Calculated properties

CO adsorbed on Ru(0001) was studied in rev-vdW-DF2 (remark: this method missed its lab check), where its adsorption energy (negative if bound) equals -2.03 eV and its formation energy (against CH4(g), H2O(g) and H2(g)) equals 0.72 eV.

a 1,3-cyclohexadiene molecule adsorbed on the (111) surface of nickel (chd: 1,3-cyclohexadiene) was studied in optB88-vdW//rev-vdW-DF2 (remark: the same calculation in rev-vdW-DF2 missed its lab check), where its adsorption energy (negative if bound) equals -1.71 eV and its formation energy (against CH4(g) and H2(g)) equals 4.79 eV.

Within r2SCAN+rVV10, SiH$_4$ adsorbed on a bare TiSi$_2$ (C54) (001) slab (coverage 0.64 per nm², intact) (remark: not checked against measurements; the thin slab distorts; the surface is metastable, as it has a lower form) is found to have an adsorption energy (negative if bound) of -1.02 eV.

Within r2SCAN+rVV10//rev-vdW-DF2, an O$_2$ surface species on NiSi(010) with Ni and Si in the outermost layer (axis lengths b < a < c) (remark: the same calculation in rev-vdW-DF2 missed its lab check; some starts fell apart, so it may be short-lived) is found to have an adsorption energy (negative if bound) of -3.41 eV and a formation energy (against H2O(g) and H2(g)) of 1.56 eV.

hexafluorobutadiene adsorbed on Ir(111), with a quarter layer of O in fcc hollows (2×2) (coverage 0.98 per nm², intact) was studied in r2SCAN+rVV10 (remark: not checked against measurements; at best metastable, as a reacted form is lower in r2SCAN+rVV10; a bond of the surface opens), where its adsorption energy (negative if bound) equals -3.00 eV.

Within RPBE//rev-vdW-DF2, C2H6 adsorbed on N-terminated ε-TaN(10-11) (remark: the same calculation in rev-vdW-DF2 missed its lab check) is found to have an adsorption energy (negative if bound) of -0.02 eV and a formation energy (against CH4(g) and H2(g)) of 0.81 eV.

Within ωB97M-V//r2SCAN+rVV10, AlMe3 adsorbed on a free monolayer of MoSe2 (coverage 0.66 per nm², intact) (remark: not checked against measurements; counts from the monomer, though the vapour can be largely dimers) is found to have an adsorption energy (negative if bound) of -0.63 eV.

AlMe2Cl adsorbed on AlN(10-10), with one OH on each top Al and one H on each top N (coverage 1.08 per nm², intact) was studied in r2SCAN+rVV10 (remark: not checked against measurements; counts from the monomer, though the vapour can be largely dimers; the surface is metastable, as it has a lower form), where its adsorption energy (negative if bound) equals -1.81 eV.

CH2CO adsorbed on Cu(111) was studied in RPBE//rev-vdW-DF2 (remark: the same calculation in rev-vdW-DF2 missed its lab check), where its adsorption energy (negative if bound) equals 0.16 eV and its formation energy (against CH4(g), H2O(g) and H2(g)) equals 4.11 eV.

cyclo[CH2CH2CH2CHCH] adsorbed on Al-terminated Al3Ta(110) was studied in r2SCAN+rVV10//rev-vdW-DF2 (remark: the same calculation in rev-vdW-DF2 missed its lab check), where its adsorption energy (negative if bound) equals -0.54 eV and its formation energy (against CH4(g) and H2(g)) equals 4.89 eV.

P(CH3)3 adsorbed on Al-terminated θ-CuAl2(001) precovered with 10.9 Al per nm² (1.46 nm² cell) was studied in RPBE//rev-vdW-DF2 (remark: the same calculation in rev-vdW-DF2 missed its lab check on clean surfaces), where its adsorption energy (negative if bound) equals -0.65 eV and its change in adsorption energy from the clean surface (positive if weaker) equals -0.15 eV.

CF$_2$ adsorbed on the clean In$_{0.5}$Ga$_{0.5}$As(110) surface (coverage 0.69 per nm², intact) was studied in ωB97M-V//r2SCAN+rVV10 (remark: the same calculation in r2SCAN+rVV10 missed its lab check; the alloy is an ordered stand-in; a bond of the surface opens), where its adsorption energy (negative if bound) equals -1.31 eV.

SiH2(NMe2)2 adsorbed on fluorinated α-Al2O3(0001), with 15.3 bridging F per nm² (coverage 0.73 per nm², intact) was studied in r2SCAN+rVV10 (remark: not checked against measurements), where its adsorption energy (negative if bound) equals -0.40 eV.

Within ωB97M-V//r2SCAN+rVV10, Zr(MeCp)2Me(OMe) adsorbed on α-cristobalite SiO2(101) with 4.9 single silanols per nm² (coverage 0.61 per nm², intact) (remark: the same calculation in r2SCAN+rVV10 missed its lab check) is found to have an adsorption energy (negative if bound) of -1.18 eV.

Within ωB97M-V//r2SCAN+rVV10, Ta(NMe2)5 adsorbed on amorphous InGaZnO4 with 6.9 OH per nm² (coverage 0.86 per nm², intact) (remark: not checked against measurements; one small patch, and a learned potential made the glass; the surface is metastable, as it has a lower form; at best metastable, as a reacted form is lower in r2SCAN+rVV10) is found to have an adsorption energy (negative if bound) of -2.01 eV.

Within r2SCAN+rVV10, the SiH$_2$ adsorption complex on clean Mo(110) (coverage 0.89 per nm², intact) (remark: this method missed its lab check; at best metastable, as a reacted form is lower in r2SCAN+rVV10) is found to have an adsorption energy (negative if bound) of -4.84 eV.

N$_2$O on bare tetragonal rutile TiO$_2$(110) (coverage 0.87 per nm², intact) was studied in r2SCAN+rVV10 (remark: depends on the slab's thickness), where its adsorption energy (negative if bound) equals -0.52 eV.

H$_2$O$_2$/Cl/Si$_{0.5}$Ge$_{0.5}$(100)-(2×1) with 1 ML Cl, i.e. one Cl per surface dimer atom (coverage 0.82 per nm², intact) was studied in r2SCAN+rVV10 (remark: not checked against measurements; one random arrangement of the alloy; at best metastable, as a reacted form is lower in r2SCAN+rVV10), where its adsorption energy (negative if bound) equals -0.40 eV.

Within r2SCAN+rVV10, HCl adsorption on chlorinated monoclinic HfO$_2$($\bar{1}$11) bearing 2.3 μ1-Cl and 6.9 μ2-Cl per nm² (coverage 0.76 per nm², intact) (remark: not checked against measurements) is found to have an adsorption energy (negative if bound) of -0.28 eV.

atomic Cl adsorbed on TiN(111), with a full layer of F in the places of the next N (coverage 1.08 per nm²) was studied in rev-vdW-DF2 (remark: not checked against measurements; an idealized termination; a bond of the surface opens), where its adsorption energy (negative if bound) equals -2.49 eV and its adsorption energy (against half a free Cl2 molecule) equals -1.08 eV.

N2H4 adsorbed on Si(100)-(2×1), with one Cl on each dimer atom (coverage 0.85 per nm², intact) was studied in HSE06-D3//r2SCAN+rVV10 (remark: not checked against measurements), where its adsorption energy (negative if bound) equals -0.34 eV.

CoH(PF$_3$)$_4$ on Al/Co-terminated CoAl(110) was studied in RPBE//rev-vdW-DF2 (remark: the same calculation in rev-vdW-DF2 missed its lab check), where its adsorption energy (negative if bound) equals 0.27 eV and its formation energy (against Co(s), HF(g), PH3(g) and H2(g)) equals -5.22 eV.

Within rev-vdW-DF2, SiBrCl3 adsorbed on Si-terminated ZrSi2(021) (axes c < a < b) (remark: this method missed its lab check) is found to have an adsorption energy (negative if bound) of -0.40 eV and a formation energy (against HCl(g), SiH4(g), HBr(g) and H2(g)) of -3.51 eV.

Within HSE06-D3//r2SCAN+rVV10, Hf(NMe2)4 adsorbed on bare β-Si3N4(0001) (coverage 0.67 per nm², intact) (remark: not checked against measurements; partly dissociated, with a bond stretched by over 18%; the surface is metastable, as it has a lower form) is found to have an adsorption energy (negative if bound) of -9.08 eV.

N$_2$H$_4$ adsorbed on the clean MgO(100) surface (coverage 0.71 per nm², intact) was studied in HSE06-D3//r2SCAN+rVV10, where its adsorption energy (negative if bound) equals -0.92 eV.

Within r2SCAN+rVV10, MoF$_6$ adsorbed on the clean NiAl(110) surface (coverage 1.08 per nm², intact) (remark: this method missed its lab check; partly dissociated, with a bond stretched by over 18%) is found to have an adsorption energy (negative if bound) of -3.23 eV.

Within r2SCAN+rVV10, AlMe2Cl adsorbed on hydroxylated rutile SnO2(110), with 4.7 terminal OH and 4.7 bridging OH per nm² (coverage 0.78 per nm², intact) (remark: not checked against measurements; depends on the slab's thickness; counts from the monomer, though the vapour can be largely dimers; at best metastable, as a reacted form is lower in r2SCAN+rVV10; a bond of the surface opens) is found to have an adsorption energy (negative if bound) of -1.87 eV.

Within optB88-vdW//rev-vdW-DF2, AlH$_2$Cl on Al/Rh-terminated RhAl(110) (remark: the same calculation in rev-vdW-DF2 missed its lab check) is found to have an adsorption energy (negative if bound) of -2.94 eV and a formation energy (against Al(s), HCl(g) and H2(g)) of -3.33 eV.

Within rev-vdW-DF2//r2SCAN+rVV10, RuCp2 adsorbed on Ge(100)-(2×1), with one OH and one H on each dimer, and every OH on the same side of the row (coverage 0.78 per nm², intact) (remark: not checked against measurements) is found to have an adsorption energy (negative if bound) of -0.63 eV.

Within RPBE-D3//r2SCAN+rVV10, BF$_3$ adsorbed on hydroxylated wurtzite ZnO(10$\bar{1}$0), with 3.0 terminal OH, 3.0 bridging OH and 3.0 H$_2$O per nm² (coverage 0.75 per nm², intact) (remark: not checked against measurements) is found to have an adsorption energy (negative if bound) of -1.19 eV.

atomic Cl adsorbed on hydroxylated bixbyite Y2O3(111), with 3.1 bridging OH per nm² (coverage 0.52 per nm²) was studied in r2SCAN+rVV10 (remark: not checked against measurements; the gap nearly closes, so it's sensitive to the cell and method), where its adsorption energy (negative if bound) equals -2.43 eV and its adsorption energy (against half a free Cl2 molecule) equals -1.12 eV.

GaMe3 adsorbed on a free monolayer of MoS2 (coverage 0.72 per nm², intact) was studied in RPBE-D3//r2SCAN+rVV10 (remark: not checked against measurements), where its adsorption energy (negative if bound) equals -0.54 eV.